Simulation summary

Calculations on interstitial Ta in rutile GeO2 (P42/mnm) with HSE06 (remark: a lower state may be missing; spin-orbit coupling matters here, and is left out; less sure for a partly filled d or f shell; the host's gap may be too narrow; this method missed its lab check) yield a transition level above valence band (+3/+1) of 3.39 eV and a transition level below conduction band (+3/+1) of 0.41 eV. Calculations on gaseous Cu(PF3) (name: (trifluorophosphine)copper) with B2GP-PLYP-D3(BJ)//ωB97X-D3(BJ) (remark: not checked against measurements) yield a vertical ionization energy of 6.60 eV, an adiabatic ionization energy of 6.43 eV, a vertical electron affinity of 0.43 eV, an adiabatic electron affinity of 1.30 eV and an anion vertical detachment energy of 1.70 eV.